Task: estimate the DFT-PBE result for La3OsI3 (P21/m).
Answer: net magnetization 0.00 μB/atom

Q: What does a fit to the RPA's screening (on r²SCAN's bands) give for Na$_2$SrSe$_2$ (P$\bar{3}$m1, trigonal)?
A: The screening parameter μ is 1.14 Å⁻¹.

Task: estimate the DFT (r2SCAN) result for Ba2CoRuO6 (C2/m).
Answer: cell volume per atom 13.3 Å³/atom

Task: estimate the DFT (r2SCAN) result for thiogallate-type CdAl$_2$S$_4$.
Answer: density ρ 3.07 g/cm3, energy relative to the most stable decomposition products -42 meV/atom and cohesion energy 4.03 eV atom⁻¹
Measurements on CdAl2S4 (I-4) find a density of 3 g/cm³.